Computed values

r2SCAN+U+rVV10 run on Fe2AgKI8 (P-3, no. 147) finished: K 3p orbital occupancy per atom = 6.0, occupied K 3p band center relative to the valence band maximum = -13.77 eV, Ag 4d orbital occupancy per atom = 9.9, occupied Ag 4d band center relative to the valence band maximum = -2.93 eV, Fe 3d orbital occupancy per atom = 6.1, occupied Fe 3d band center relative to the valence band maximum = -5.63 eV
r2SCAN+rVV10 run on K2Rb2P3 (Cmcm, no. 63) finished: Rb 4p orbital occupancy per atom = 6.0, occupied Rb 4p band center relative to the valence band maximum = -12.33 eV, K 3p orbital occupancy per atom = 6.0, occupied K 3p band center relative to the valence band maximum = -15.26 eV, P 3p orbital occupancy per atom = 4.1, occupied P 3p band center relative to the valence band maximum = -2.31 eV
r2SCAN run on Sn3Ca2O8 (P63mc, no. 186) finished: Sn 5s orbital occupancy per atom = 0.7, occupied Sn 5s band center relative to the valence band maximum = -5.84 eV, Sn 5p orbital occupancy per atom = 0.9, occupied Sn 5p band center relative to the valence band maximum = -3.24 eV, O 2p orbital occupancy per atom = 5.1, occupied O 2p band center relative to the valence band maximum = -1.77 eV
r2SCAN+U run on PuAgKBr6 (P-31c, no. 163) finished: K 3p orbital occupancy per atom = 6.0, occupied K 3p band center relative to the valence band maximum = -12.65 eV, Ag 4d orbital occupancy per atom = 9.9, occupied Ag 4d band center relative to the valence band maximum = -1.87 eV, Pu 6d orbital occupancy per atom = 2.2, Pu 5f orbital occupancy per atom = 4.9